DFT results

compound & space group & system & method & remark & result \\
\hline
Cu₃POSe₃ & Cm & (110)-oriented surface, outermost layer a half-occupied layer of Se, subsurface Cu & r2SCAN & - & work function φ 5.17 eV \\
wurtz-stannite copper zinc silicon sulfide & - & zinc-on-silicon antisite (Zn(Si)) & r2SCAN with HSE06 band edges & - & unpaired-spin count for q = 0 0.00; unpaired-spin count for q = -1 1; unpaired-spin count for q = -2 0.00 \\
Ag₂SiSe₃ & P2₁/c & silicon-on-selenium antisite (Si(Se)), site 4e at 0.34 0.18 0.02, in the growth that favours it most & r2SCAN with HSE06 band edges & - & charge-state -2 formation energy (E_F at the VB maximum) 4.72 eV \\
ordered Cd₀.₅Zn₀.₅Te & I4̄2d & zinc-on-cadmium antisite (Zn(Cd)), in the growth that favours it most & r2SCAN+rVV10 with HSE06 band edges & - & charge-state 0 formation energy (E_F at the VB maximum) 0.06 eV \\
Fe₅B₂P & I4/mcm & (001)-oriented surface, outermost layer a half-occupied layer of P, subsurface 2 Fe & r2SCAN & - & out-of-plane displacement of outer phosphorus atoms (positive away from the slab centre) -0.07 Å \\
AgTh₂ & I4/mcm & (110)-oriented surface, outermost layer a half-occupied layer of Th, subsurface 2 Ag and, on the other side, outermost layer a half-occupied layer of Th, subsurface 2 Th & r2SCAN & - & average surface energy 1.25 J/m^2; mean tensile surface stress averaged over in-plane directions 1.3 N/m \\
Ti₄C₃O & Cmmm & (201)-oriented surface, outermost layer Ti₄C₃O, subsurface Ti₄C₃O & r2SCAN & - & work function φ 3.49 eV \\
lithium hexafluorostannate & P4₂/mnm & (110)-oriented surface, outermost layer F (out of 3 F), subsurface 2 F (out of 3 F) and Li₄Sn₂F₆, from the bulk band edges & r2SCAN & - & electron affinity (EA) 4.56 eV \\
Rh6Sn4B & P63/mmc & (10-10) surface, ending in Rh2Sn3 over 4 Rh & r2SCAN & - & surface energy 1.39 J/m^2 \\
TiSc₂O₅ & Cmc2₁ & (110)-oriented surface, outermost layer 2 O, subsurface O, from the bulk band edges & HSE06 & - & electron affinity (EA) 2.41 eV \\
TbRuB2 & Pnma & (101) surface, ending in Tb2Ru over 2 B & r2SCAN & - & directionally averaged tensile surface stress 2.5 N/m \\
Ba₂Si₅N₈ & Pmn2₁ & vacancy on the nitrogen sublattice (V(N)), site 2a at 0 0.8 0.84 & DD-RSH-CAM & - & (+2/+1) defect level above the top of the valence band 1.06 eV; (+2/+1) defect level below the bottom of the conduction band 3.85 eV; (+1/0) defect level above the top of the valence band 3.55 eV; (+1/0) defect level below the bottom of the conduction band 1.36 eV; (0/-1) defect level above the top of the valence band 3.93 eV; (0/-1) defect level below the bottom of the conduction band 0.98 eV \\
In₂Cu₂SeS₃ & C2 & hydrogen interstitial (Hᵢ), in the growth that favours it most & r2SCAN with HSE06 band edges & further charges may be stable & energy of defect formation with the Fermi level at the gap centre 1.38 eV \\
C12H16CaK2N12O16 & C2/m & Ba on K's site, in equilibrium with the phases into which the crystal would decompose & r2SCAN+rVV10 with HSE06 band edges & further charges may be stable & charge-state +1 formation energy (E_F at the VB maximum) -2.85 eV; charge-state 0 formation energy (E_F at the VB maximum) 1.88 eV \\
hafnium disulphide & R3̄m & niobium-for-hafnium substitution (Nb(Hf)) & r2SCAN+rVV10 with HSE06 band edges & - & full width at half maximum of the emission band at room temperature for hole capture at charge 0 0.31 eV \\
lanthanum zirconate & Fd3̄m & vacancy on the oxygen sublattice (V(O)), site 48f at 0.42 0.12 0.12 & r2SCAN with HSE06 band edges & further charges may be stable & full width at half maximum of the emission band at room temperature for hole capture at charge +1 0.62 eV \\
orthorhombic zinc tantalate & - & chlorine-for-oxygen substitution (Cl(O)), site 8d at 0.22 0.46 0.57 & r2SCAN with HSE06 band edges & further charges may be stable & unpaired-spin count for q = +1 0.00; unpaired-spin count for q = 0 1 \\
α-aluminum oxide & R3̄c & gallium-for-aluminum substitution complexed with a carbon-for-aluminum substitution (Ga(Al)–C(Al)) & r2SCAN & - & metastable (+1/0) defect level above the top of the valence band 3.82 eV; metastable (-2/-3) defect level above the top of the valence band 5.02 eV \\
L12 Pd₃La & - & (110)-oriented surface, outermost layer a half-occupied layer of Pd, subsurface LaPd & r2SCAN & - & work function φ 3.58 eV \\
Fe₂LaGe₂ & I4/mmm & (101)-oriented surface, outermost layer Ge, subsurface Fe & r2SCAN & - & work function φ 4.34 eV \\
Ca₂O₂F₂ & C2/m & (001)-oriented surface, outermost layer F, subsurface Ca, from the bulk band edges & r2SCAN & - & VBM depth below vacuum 5.51 eV \\
Zn3BeS4 & I-42m & F on S's site & r2SCAN with HSE06 band edges & - & full width at half maximum of the emission band at room temperature for hole capture at charge -1 0.56 eV \\
IrMnLaGe₂ & I4̄m2 & (101)-oriented surface, outermost layer Mn, subsurface Ge & r2SCAN & - & work function φ 4.21 eV \\
ZnCdHg₂S₄ & I4̄2m & lithium-for-zinc substitution (Li(Zn)) & DD-RSH-CAM & - & (+1/-1) defect level above the top of the valence band 0.65 eV; (+1/-1) defect level below the bottom of the conduction band 1.08 eV \\
MgTeO4 & P2/c & (11-1) surface, ending in O over O and O & r2SCAN & - & surface energy 0.97 J/m^2 \\
molybdenum trichloride & P3̄1c & - & r2SCAN+U+rVV10 & - & E_exf 12.9 meV/Å²; exfoliation energy per atom 53 meV atom⁻¹; ionisation energy I of the free-standing layer 7.55 eV; 1L electron affinity 3.61 eV \\
Al₂Ca₃P₄ & C2/c & carbon-for-phosphorus substitution (C(P)), site 8f at 0.16 0.09 0.94 & r2SCAN with HSE06 band edges & - & (0/-1) defect level above the top of the valence band 0.33 eV; (0/-1) defect level below the bottom of the conduction band 1.60 eV \\
BaAl4 & I4/mmm & (101) surface, ending in Al over Al and Al and, on the other side, ending in Ba over Al & r2SCAN & - & average surface energy 0.95 J/m^2; mean tensile surface stress averaged over in-plane directions 1.0 N/m \\
ZnSO4 & Pnma & Li on Zn's site, in the growth that favours it most & r2SCAN with HSE06 band edges & further charges may be stable; By its imaginary polar vibration the perfect crystal would distort at 0 K, and these numbers are for the undistorted form & charge-state 0 formation energy (E_F at the VB maximum) 1.02 eV; charge-state -1 formation energy (E_F at the VB maximum) 2.44 eV \\
Sn₄SrTe₅ & Immm & (103)-oriented surface, outermost layer SnTe, subsurface SnTe and SrTe & r2SCAN+rVV10 & - & computed surface electronic gap 0.50 eV \\
RuMgO₄ & P2/c & (110)-oriented surface, outermost layer 2 O (out of 3 O), subsurface O (out of 3 O) and O & r2SCAN & - & directionally averaged tensile surface stress 0.9 N/m \\
TaTlS₃ & Pnma & vanadium-for-tantalum substitution & r2SCAN with HSE06 band edges & further charges may be stable & unpaired-spin count for q = +2 0.00; unpaired-spin count for q = 0 0.00; unpaired-spin count for q = -1 1 \\